Simulation summary

Within rev-vdW-DF2, the transition state for diffusion of S into the ferromagnetic Ni(100) surface (1.8 S atoms/nm², between its most stable site on the surface and that 2.15 to 4.3 Å deep) (remark: the saddle leads to a state with a displaced host atom) is found to have a Δz of S from the topmost clean-surface atoms (positive outward) of -2.36 Å, a d_min(S–Ni) of 2.05 Å, a QTAIM charge of S of -0.48 e and a magnetic moment change of the slab of -2.1 μ_B.